{"compound": "substitutional Zn on the Al sublattice at the (211) twin boundary in θ-CuAl2", "system": "Al substitutional site, 1.5 Å off the boundary plane, 1 solute/0.74 nm²", "method": "r2SCAN meta-GGA", "remark": "not checked against measurements", "segregation energy from a substitutional site in bulk CuAl2 (negative if bound) [eV]": -0.17}